| Formula | Space group | Case | Method | Remark | Result |
|---|---|---|---|---|---|
| CoPSc | Pnma | (010) surface plane, 5.6 Å film | DFT-PBEsol | - | γ_surf 2.3 J/m² |
| MgPdRhZn | F-43m | indium at the magnesium position (In_{Mg}), 1 in 8 | DFT-r2SCAN | doubtful | density of electronic states g(E) within roughly 0.4 eV on either side of the Fermi level 0.240 states/eV per atom |
| Ca2In3MgSr2 | R3m | - | DFT-r2SCAN | - | density of electronic states g(E) within roughly 0.4 eV on either side of the Fermi level 0.512 states/eV per atom; G_VRH 20.00 GPa; VRH Young's modulus 49.50 GPa; alloy formation enthalpy from the R-3m parent compounds Sr4MgIn3 and Ca4MgIn3 8.737 meV atom⁻¹; VRH Poisson's ratio 0.238; longitudinal acoustic velocity (polycrystalline average) 3.747 km/s |
| La2Sc | R32 | - | DFT-r2SCAN | - | a-axis length 6.341 Å; unit-cell parameter c 16.95 Å |
| Zr4InC2S | P-6m2 | - | WC | - | calculated VBM–CBM gap 0.0 eV |
| GeSi2Sn2 | C2/m | (001) surface plane, 11.5 Å film, hydrogen-capped | DFT (LDA) | - | electron affinity χ 3.9 eV |
| HfMgZn2 | Fm-3m | cadmium at the magnesium position (Cd_{Mg}), 1 in 8 | MS0 | - | density of electronic states g(E) within roughly 0.4 eV on either side of the Fermi level 0.323 states/eV per atom |
| BaSiSnSrZn2 | P3m1 | (11-20) surface plane, 8.9 Å film | r2SCAN+SOC | - | electron affinity χ 3.0 eV |